Formula  Symmetry  Case  Functional  Remark  Result
solid In(acac)3  -  molecular crystal, space group P21/c, 4 formula units per primitive cell, hypothetical packing copied from the Cr analogue  rev-vdW-DF2  -  crystal density 1.618 g cm⁻³; unit cell dimension along the unique axis 7.478 Å; lowest optical phonon frequency at q = 0 2 1/cm
P42/nmc tetragonal Hf0.5Zr0.5O2 containing 6.25% titanium on the metal sites  -  clamped to the polar phase's (001) plane at -3% biaxial strain, in its own lowest orientation, one quasi-random Hf15Zr15Ti2O64 cell  r2SCAN+rVV10  the tetragonal cell is distorted, and is tetragonal only on average  theoretical density 8.224 g cm⁻³; effective IR-active phonon frequency 232 1/cm
ZrN  Fm-3m  randomly placed N vacancies, 12.0 per 100 lattice sites, or 24% of the N sites  PBEsol  -  calculated density 7.13 g cm⁻³; ΔV/V_0 vs. the defect-free crystal with equal site count (uncertainty ≥ 0.5 percentage points) 0.4 %
t-HfO2:Mg (P42/nmc) with 3.12% Mg on the cation sublattice and 1.56% charge-compensating V_O on the O sublattice  -  clamped to the polar phase's (111) plane at +2% biaxial strain, in its own lowest orientation, one quasi-random Hf31MgO63 cell  r2SCAN+rVV10  the tetragonal cell is distorted, and is tetragonal only on average  theoretical density 10.138 g cm⁻³; effective IR-active phonon frequency 229 1/cm
HfO2 with the monoclinic P21/c structure, Sm acceptors on 18.8% of the cation sublattice, O-site vacancies (4.69%) providing charge compensation  -  stress-free, one quasi-random Hf26Sm6O61 cell  r2SCAN+rVV10  -  theoretical density 9.462 g cm⁻³; effective IR-active phonon frequency 326 1/cm
wurtzite AlN with B on 8.33% of the cation sites  -  (0001) film at -3% biaxial strain, one quasi-random Al44B4N48 cell  r2SCAN+rVV10  -  theoretical density 3.458 g cm⁻³; effective polar phonon frequency perpendicular to c 731 1/cm; effective polar phonon frequency along the c axis 648 1/cm
polar Pca2₁ ZrO2 with cation-site fractions of 6.25% Gd and 6.25% Ta  -  stress-free, one quasi-random Zr28Gd2Ta2O64 cell  r2SCAN+rVV10  -  theoretical density 6.468 g cm⁻³; effective IR-active phonon frequency 299 1/cm
(Mg, Ta)-codoped w-AlN with Mg on 25% and Ta on 12.5% of cation sites  -  (0001) film at +1% biaxial strain, one quasi-random Al30Mg12Ta6N48 cell  r2SCAN+rVV10  -  theoretical density 4.327 g cm⁻³; effective polar phonon frequency perpendicular to c 600 1/cm; effective polar phonon frequency along the c axis 520 1/cm